First-principles data

- FeCoP (space group Pnma, No. 62): DFT (r2SCAN) volume per atom 10.8 Å³ per atom
- wurtzite GaBi: HSE06+D3 magnetic moment per atom 0.00 μB per atom
- Sc2N (space group R-3m, No. 166): r2SCAN+rVV10, from the optical spectrum intraband plasma energy ħω_p 3.55 eV
- BiFeO (space group P2/c, No. 13): r2SCAN+rVV10 largest atomic magnetic moment 3.30 Bohr magnetons, spontaneous magnetization 0.00 T, spin polarization ratio at the Fermi energy (absolute value) 0.00 %, energetic preference for ferromagnetism over the lowest-lying alternative ordering -64 meV per magnetic atom
- CsPb12 (space group I4/mmm): r2SCAN with the coupling to phonons r2SCAN Sommerfeld coefficient 35.23 mJ/(mol K²)
- La4InSb2 (space group I-42d, No. 122): r2SCAN+rVV10 volume per atom 32.9 Å³ per atom
- Zr2CuAl5 (space group Pbam): DFT (r2SCAN) enthalpy of formation -0.53 eV per atom
- Sc4GeTe3 (space group P2/c): isotropic Eliashberg theory in r2SCAN isotropic Eliashberg Tc (r2SCAN) 0.0 K
- Li2NiO2F (space group C2/m, No. 12): Boltzmann equation in r2SCAN+U (remark: without scattering by spins) lattice thermal conductivity anisotropy κ_max/κ_min at room temperature (r2SCAN+U, BTE) 5.23, smallest principal value of the lattice thermal conductivity tensor at room temperature from the Boltzmann transport equation with r²SCAN+U 2.67 W/(m K), average lattice thermal conductivity at room temperature from the Boltzmann transport equation with r2SCAN+U 8.16 W/(m K), mean phonon thermal conductivity κph at room temperature and 50 nm grain size calculated using r2SCAN with a Hubbard U correction 6.4 W/(m K)
- HfSn2 (space group P6/mmm, No. 191): r2SCAN+rVV10 Drude plasma frequency for E ∥ a 6.22 eV, ωp (E ∥ b) 6.22 eV, plasma frequency for light polarized along c 7.14 eV, ωp (maximum over directions) 7.14 eV
- Li4CrSbO6 (space group C2, No. 5): r2SCAN+U (remark: without scattering by spins) κph,a (300 K, r2SCAN+U BTE) 4.54 W/(m K), lattice thermal conductivity along the b axis at room temperature (BTE, r2SCAN+U) 4.34 W/(m K), lattice thermal conductivity along the c axis at room temperature (BTE, r2SCAN+U) 3.09 W/(m K), phonon thermal conductivity κph in the direction where it is highest, from the Boltzmann equation with r2SCAN+U at room temperature 4.56 W/(m K), orientation-averaged κph at room temperature with all elements monoisotopic (Boltzmann transport, r2SCAN with a Hubbard U correction) 3.98 W/(m K)
- Li2CuSb (space group F-43m), (110) surface: r2SCAN+rVV10 ionization potential 3.37 eV
- Dy3SnC (space group Pm-3m, No. 221): phonons alone in r2SCAN, at 300 K electron MFP at room temperature from r²SCAN 6.8 nm
- Y3Pd3Sb4 (space group I-43d, No. 220): r2SCAN+rVV10 density 7.71 g cm⁻³, signed distance to the hull of all other phases (positive above) 95 meV/atom, E_coh 4.78 eV per atom, electronic DOS g(EF) 0.66 per eV per atom
- Sc2(CN2)3 (space group R-3c): r2SCAN+rVV10 G 30 GPa, E-modulus 80 GPa
- AgZnGaS3 (space group I-42d, No. 122), (106) slab: DFT (r2SCAN) surface energy per unit area 0.53 J/m²
- monoclinic Li2ZrO3 (space group C2/c, No. 15), (10-1) slab: DFT (r2SCAN) ionization potential 5.35 eV
- cubic diamond (C): DFT (r2SCAN) density 3.54 g cm⁻³, signed distance to the hull of all other phases (positive above) 113 meV/atom, E_coh 7.50 eV per atom [experiment: density = 3.5 g/cm³ (diamond, 300 K), cohesive energy = 7.43 eV per atom (diamond)]
- Mg6Se5S (space group C2/m, No. 12): r2SCAN+rVV10 compression modulus 70 GPa
- AlI2Cl5 (space group Pmn2_1, No. 31), (012) slab: r2SCAN+rVV10 surface energy per unit area 0.08 J/m²
- LaTeCl (space group P4/nmm, No. 129): DFT (r2SCAN) compression modulus 59 GPa
- ordered Cd0.2Zn0.8Te (space group I-4, No. 82), temperature: 300, mass of: Cd, mass: 65.4: Boltzmann equation in r2SCAN, with Cd's mass set to 65.4 average lattice thermal conductivity at room temperature (BTE, r2SCAN) with the atomic mass of one element changed 12.00 W/(m K), largest eigenvalue of κ_lat (r2SCAN, phonon BTE, T = 300 K, one element's mass altered) 12.19 W/(m K), κ_lat along the lowest-conductivity axis (T = 300 K, BTE, r²SCAN, mass of one atomic species changed) 11.62 W/(m K), ratio of κph along the most conductive direction to that along the least conductive at room temperature with one element assigned a different mass (Boltzmann transport, r²SCAN meta-GGA) 1.05, isotopically pure average lattice thermal conductivity at room temperature (r2SCAN, BTE, one element's mass changed) 12.28 W/(m K), average phonon linewidth-to-frequency ratio at room temperature from the r2SCAN Boltzmann transport equation with the mass of one element modified 1.10 %
- Mg2AsN3 (space group Cmc21): DFT (r2SCAN) maximum directional lattice thermal conductivity at room temperature from the Boltzmann transport equation with r2SCAN 49.07 W/(m K)
- NaMnO2 (space group Pmmn): r2SCAN+U calculated Eg^dir 2.09 eV